Simulation summary

- Y$_2$AuSi$_3$ (Fmmm): r2SCAN D(E$_F$) with spin-orbit interaction 0.31 per eV per atom
- TaV$_3$Mo$_6$ (P$\bar{1}$): r2SCAN D(E$_F$) with spin-orbit interaction 0.60 per eV per atom
- Ti5AuGa4 (P4/mmm): r2SCAN D(E$_F$) with spin-orbit interaction 0.61 per eV per atom
- ScPtAs (P$\bar{6}$2m): r2SCAN D(E$_F$) with spin-orbit interaction 0.10 per eV per atom
- In$_4$Sn$_3$ (R$\bar{3}$m): r2SCAN D(E$_F$) with spin-orbit interaction 0.51 per eV per atom
- PtCu$_3$Zn$_4$ (Pmma): r2SCAN D(E$_F$) with spin-orbit interaction 0.28 per eV per atom, cohesion energy calculated with SO coupling 3.07 eV atom⁻¹
- Sc4Rh2PdSn (R-3m): r2SCAN D(E$_F$) with spin-orbit interaction 0.49 per eV per atom
- MgTaCo$_4$ (F$\bar{4}$3m): r2SCAN D(E$_F$) with spin-orbit interaction 1.02 per eV per atom, cohesion energy calculated with SO coupling 4.65 eV atom⁻¹